[SCAN] Bi3YLu2O9 in P31m (remark: doubtful: it includes the strain energy of another functional's geometry): energy of mixing from BiYO3 and BiLuO3 in the P3m1 structure = 0.914 meV/atom
[SCAN] trigonal Bi₃Y₂LuO₉ in P31m, #157 (remark: doubtful: it includes the strain energy of another functional's geometry): energy of mixing from BiYO3 and BiLuO3 in the P3m1 structure = 0.860 meV/atom